DFT results

r2SCAN on HSE06 geometries gives a nearest-neighbor Al$_{\mathrm{Ge}}$–N$_{\mathrm{O}}$ pair in α-quartz germanium oxide (charge +1, spin 1/2, about C1 symmetry, nucleus: Ge with 3 O at 1.72 to 1.77 Å and 1 N at 1.92 Å, 1.92 Å from the atom with the most spin) (remark: the isotropic part lacks core polarization) an isotropic ⁷³Ge hyperfine coupling a of 11.2 MHz and an axial ⁷³Ge hyperfine coupling b (A∥ = a + 2b) of 0.70 MHz. DD-PBE0 on HSE06 geometries predicts that W$_{\mathrm{Ge}}$ in germanium-I (at the measured lattice, charge 0, spin 1, about Td symmetry, nucleus: Ge with 3 Ge at 2.45 Å and 1 W at 2.48 Å, 2.48 Å from the atom with the most spin, mean of 4 alike) (remark: the isotropic part lacks core polarization) has an isotropic ⁷³Ge hyperfine coupling a of 12.8 MHz and an axial ⁷³Ge hyperfine coupling b (A∥ = a + 2b) of 0.50 MHz. r2SCAN on HSE06 geometries gives interstitial vanadium (V, which isn't a vacancy) in zinc-blende SiGe (F-43m) (an ordered alloy, charge +2, spin 3/2, about Td symmetry, nucleus: Ge with 4 Si at 2.39 to 2.40 Å, 4.91 Å from the atom with the most spin, mean of 4 alike) (remark: the isotropic part lacks core polarization) an isotropic ⁷³Ge hyperfine coupling a of -3.76 MHz and an axial ⁷³Ge hyperfine coupling b (A∥ = a + 2b) of -0.44 MHz.